* Si3N4, recoiling N atom, β-Si3N4 structure, off the threefold axes, bonded to 3 Si, 182-atom cell at 0 K, kicked along [-0.17 0.03 0.14 1], 56° from pointing at a bonded neighbour, on a line that passes 1.4 Å from the Si atom 1.0 Å ahead, one trajectory after a recoil of 20.6 eV: HSE06 on r²SCAN geometries (remark: not checked against measurements) stored defect energy after relaxation 9.90 eV
* gas-phase dissociation MoCpMe(CO) → MoCpMe + CO: ωB97M-V//ωB97X-D3(BJ) (remark: not checked against measurements; a ground state's spin is unsure) bond dissociation energy (BDE) at 0 K 1.48 eV